{"compound": "ScRh2Si2", "space_group": "I4/mmm", "method": "DFT-r2SCAN", "crystal density [g/cm³]": 6.625, "average nearest-neighbor distance [Å]": 2.487, "cell parameter a [Å]": 3.969, "unit-cell parameter c [Å]": 9.767, "avg. NN distance at the Rh site (4 neighbors) [Å]": 2.357}
{"compound": "Cu2AlGaSe2Te2", "space_group": "C2", "method": "DFT-HSE06", "crystal density [g/cm³]": 5.329, "average nearest-neighbor distance [Å]": 2.483, "cell parameter a [Å]": 8.299, "b-axis lattice constant [Å]": 11.52, "unit-cell parameter c [Å]": 5.850, "β angle of the conventional unit cell [degrees]": 134.8}
{"compound": "ZrCd2", "space_group": "Fddd", "method": "DFT-r2SCAN", "crystal density [g/cm³]": 8.023, "average nearest-neighbor distance [Å]": 2.866, "cell parameter a [Å]": 5.651, "b-axis lattice constant [Å]": 8.721, "unit-cell parameter c [Å]": 10.62, "avg. NN distance at the Cd site (10 neighbors) [Å]": 3.088}
{"compound": "Cd4Hg2S3Se3", "space_group": "Cm", "method": "DFT-r2SCAN", "crystal density [g/cm³]": 6.001, "average nearest-neighbor distance [Å]": 2.575, "cell parameter a [Å]": 22.10, "b-axis lattice constant [Å]": 4.264, "unit-cell parameter c [Å]": 6.953, "β angle of the conventional unit cell [degrees]": 90.02}